First-principles data

1. Ga adatom on a free-standing 1H-MoSe2 monolayer with a V_Se2 column vacancy (top and bottom Se of the same column missing): HSE06+rVV10 on r2SCAN+rVV10 geometries (remark: not checked against measurements) barrier to cross the sheet from its landing position 1.78 eV